Computed values

At the r2SCAN+rVV10 level, N-covered RuAl(110) at a coverage of 8.0 N atoms/nm², starting from the clean surface (in-plane supercell area: 1.00 nm2) (remark: a rebuilt layer, which a real surface needn't reach; from a provisional projection; r2SCAN+rVV10's magnetism here may be an artefact) shows a pre-modification mean ICOHP of the back bonds to Al that survive, at surface Ru that becomes bonded to 1 added N of -1.82 eV and an average Ru-Al back-bond ICOHP after surface modification (unbroken bonds, surface Ru with 1 added N) of -1.56 eV.